r2SCAN meta-GGA run on Ti4Ga3Al (Pmm2), on the lattice of Zr4Ga3Al finished: density of electronic states g(E) within roughly 0.2 eV on either side of the Fermi level = 0.889 states/eV per atom, polycrystalline shear modulus in the Voigt-Reuss-Hill approximation = 40.51 GPa, VRH-averaged elastic modulus E = 95.43 GPa, isotropic Poisson ratio (VRH) = 0.178, speed of sound (longitudinal, polycrystalline) = 4.759 km/s, polycrystalline shear wave velocity = 2.979 km/s
PET-OMat-S (machine-learned potential) run on PtAgSn6 (R-3) finished: polycrystalline shear modulus in the Voigt-Reuss-Hill approximation = 13.46 GPa, VRH-averaged elastic modulus E = 37.34 GPa, elastic stiffness constant C11 = 79.85 GPa, elastic stiffness constant C12 = 54.49 GPa, elastic stiffness constant C13 = 39.29 GPa, elastic stiffness constant C33 = 73.93 GPa
PET-OMat-S (machine-learned potential) run on Sr3Ca3Zn2 (Pmm2) (remark: without LO-TO splitting) finished: maximum zone-center phonon frequency (no LO-TO splitting) = 154 1/cm
LAK run on Ba3V2O8 (R-3m) finished: energy at which optical absorption first reaches 10 per micrometre = 4.409 eV, power reflection coefficient at 589 nm = 12.46 %, n(589 nm) = 2.091, extinction coefficient at 589 nm = 0.000, n(193 nm) = 2.076, extinction coefficient at 193 nm = 0.801
r2SCAN meta-GGA run on Y4RuNi3 (I4/mmm), +1.5% biaxial strain in the (001) plane finished: lattice parameter along the a axis = 4.843 Å, c = 26.71 Å, ρ = 6.709 g/cc, mean distance to the closest neighbouring atom = 2.930 Å, shortest bond length from Ni to its first coordination sphere = 2.921 Å, largest Ni–ligand distance in the first coordination shell = 2.957 Å
WC run on SrAg4Zn (P-6m2), +3% biaxial strain in the (0001) plane finished: density of electronic states g(E) within roughly 0.2 eV on either side of the Fermi level = 0.421 states/eV per atom
r2SCAN meta-GGA run on Ti2WMoCo8 (P3m1), +1.8% shear strain between [0001] and [1-100] (remark: doubtful) finished: mean distance to the closest neighbouring atom = 2.441 Å, shortest bond length from Co to its first coordination sphere = 2.312 Å, largest Co–ligand distance in the first coordination shell = 2.403 Å
PET-MAD-S 1.6 (machine-learned potential) run on Zr2TiCo2Si3 (Cmc21), +2% biaxial strain in the (001) plane finished: V/N = 15.3 A^3/atom